Formula & Case & Theory & Remark & Result \\
\hline
CsCl-type NiAl(110) / 4 atomic planes of Mo2N (fcc metal with ordered N in half of its octahedral holes)(001) / CsCl-type NiAl(110) junction & stacking sequence from the bottom, 3:2:3 surface-cell match, coherency strain at most 3.2%, relative azimuthal rotation of close-packed rows between neighbours 11° then 11° & DFT-r2SCAN & an idealized interface & net Bader charge per area of the lower NiAl 1.2 e/nm²; net Bader charge per area of the Mo2N -2.5 e/nm²; net Bader charge per area of the upper NiAl 1.2 e/nm² \\
CsCl-type NiAl(110) / 6 atomic planes of Ta-terminated anti-CdI2-type Ta2N(0001) / CsCl-type NiAl(110) junction & stacking sequence from the bottom, 8:11:8 surface-cell match, coherency strain at most 3.2%, relative azimuthal rotation of close-packed rows between neighbours 8° then 8° & DFT-r2SCAN & an idealized interface & net Bader charge per area of the lower NiAl -1.2 e/nm²; net Bader charge per area of the Ta2N 2.3 e/nm²; net Bader charge per area of the upper NiAl -1.2 e/nm² \\